| Formula | Symmetry | Case | Method | Remark | Change in relaxed ideal work of fracture per Sc atom (energy at the new surface minus that in the bulk, negative if embrittling) [eV] | Relaxed (W_sep − W_sep,pure)/W_sep,pure [%] | Ideal work of separation to form two relaxed surfaces [J m-2] |
|---|---|---|---|---|---|---|---|
| MoSi2 | I4/mmm | cleavage through a sheet of Sc on Mo sites in the (001) plane, C11b structure, 2.44 Sc per nm² or 1 per 4 primitive cells of the plane, neutral cell, cut between atomic planes 1.33 Å apart, with Si outermost on both sides | PBEsol on rescaled r2SCAN geometries | not checked against measurements | -1.90 | -14.1 | 4.53 |